Calculated properties

B2GP-PLYP-D3(BJ)//ωB97X-D3(BJ) run on gaseous Zr(MeCp)2Me(OMe), name: methoxo(methyl)bis(methylcyclopentadienyl)zirconium (remark: not checked against measurements; the ion is at best metastable) finished: electron affinity (adiabatic) = -0.13 eV, anion VDE = 0.25 eV